Calculated properties

* substitutional Mg at the Sc site 0.2 Å below the Al/Sc-terminated Al₃Sc(111) surface: r²SCAN+rVV10 on rescaled rev-vdW-DF2 geometries (remark: the same calculation in rev-vdW-DF2 missed its lab check on pure metals) substitution energy (Mg taken from solid Mg, Sc returned to solid Sc) 1.44 eV, segregation energy (from the like site 4.9 Å deep, negative if this site is favored) -0.82 eV
* TiCl4 adsorbed on bare RuO2(110), coverage 0.85 per nm², intact: vdW-DF2 (remark: the same calculation in r2SCAN+rVV10 missed its lab check; at best metastable, as a reacted form is lower in r2SCAN+rVV10) adsorption energy (negative if bound) -1.00 eV
* loss of one H atom from adsorbed CH₂OH to the surface, forming HCHO* and H*, on Al-terminated Al₃Ta(110): rev-vdW-DF2 O-H distance in the transition state (breaking bond) 1.33 Å, magnitude of the transition state's imaginary frequency (rigid slab) 1256 cm-1, net Bader charge on the adsorbate in the transition state -1.39 e, zero-point correction to the forward barrier -0.17 eV
* chlorine abstraction from adsorbed Al(CH₃CH(CH₂)CH₃)2Cl by the aluminum-terminated (110) face of gamma-TiAl to leave Al(CH₃CH(CH₂)CH₃)2 and Cl on the surface: RPBE//rev-vdW-DF2 (remark: this method puts whole depositions too far uphill) reaction energy (each species adsorbed separately) 0.07 eV
* an adlayer of CH on Si-terminated PtSi(011) (axes b < a < c), 1.58 nm² cell: r²SCAN+rVV10//rev-vdW-DF2 (remark: not checked against measurements; the surface itself rearranges; lies above a mixture of thinner and denser layers in rev-vdW-DF2) mean formation energy per adsorbate (8.9 per nm², against CH4(g) and H2(g)) 2.04 eV
* holes self-trapped as a peroxide in the +2 charge state in amorphous indium gallium oxide (In:Ga atomic ratio 3:1), on atoms within a few Å of an O site at the top of the valence band, originally bonded to In at 2.02 Å, In at 2.05 Å, In at 2.10 Å, Fermi level at the conduction band minimum, against the perfect film: DD-PBE0 (remark: a learned potential made the glass; not checked against measurements, and a related check on crystals missed; one site in one model) formation energy (charge +2) 3.38 eV
* SiC (P63mc), interstitial Ni at the Si core of the basal 30° Shockley partial, 4H polytype, Burgers vector 1/3⟨1-100⟩, line along ⟨11-20⟩, glide plane (0001), core structure: glide set, with its core atoms paired along the line, one defect per 12.3 Å of line: dielectric-dependent r²SCAN hybrid on r²SCAN geometries (remark: the same calculation in r2SCAN missed its lab check in Si) binding energy to the dislocation (positive if they attract, Fermi level at mid-gap, charge +1 at the core and 0 in the bulk) 1.22 eV
* Gd,Ti-codoped t-ZrO₂ (P42/nmc) with 6.25% Gd and 3.12% Ti on the cation sublattice and 1.56% of O sites vacant for charge compensation, stress-free, one quasi-random Zr29Gd2TiO63 cell: r²SCAN+rVV10 density 6.178 g/cm³, effective polar phonon frequency 237 cm-1
* gas-phase reaction In(OiPr)3 + NH3 → In(NH2)(OiPr)2 + iPrOH: CCSD(T)//PBE0-D3(BJ) (remark: not checked against measurements) reaction enthalpy at 298 K 27.2 kJ/mol
* HfF₄(100) with an extra HfF₄ formula unit, ligand transfer F* + SiCl2(CH3)2 → Cl* + SiFCl(CH3)2, which hands Cl to the added Hf atom (originally bonded to 6 F), 1.52 nm² cell: rev-vdW-DF2//r²SCAN+rVV10 (remark: r2SCAN+rVV10 missed its lab check on barriers) activation barrier (from the adsorbed state) 0.65 eV, transition-state energy (relative to the separated reactants) 0.09 eV, reverse barrier (from the adsorbed products) 0.88 eV, overall barrier (largest rise from any state to a later one, desorption included) 0.65 eV
* β-Ga2O3 (C2/m), B on Ga's site next to a vacancy of Ga, in the lowest form on its migration path: DFT-r2SCAN (remark: a rival form or path lies close; not checked against measurements) relaxation volume (charge -3, Fermi level at the valence band top) 1.3 Å³, relaxation volume (charge -3, Fermi level at the conduction band bottom) -20.4 Å³
* hydroxylated monoclinic HfO₂(1̄11) surface with terminal and bridging OH densities of 2.3 and 2.3 nm⁻², respectively, reaction O-H* + Si(nPr)(OMe)3 → O-Si(nPr)(OMe)2* + MeOH (first ligand exchange), 1.31 nm² cell: RPBE//r²SCAN+rVV10 (remark: r2SCAN+rVV10 missed its lab check on barriers; a lower path may exist) activation barrier (from the adsorbed state) 0.73 eV, transition-state energy (relative to the separated reactants) 1.27 eV, reverse barrier (from the adsorbed products) 1.29 eV, overall barrier (largest rise from any state to a later one, desorption included) 1.27 eV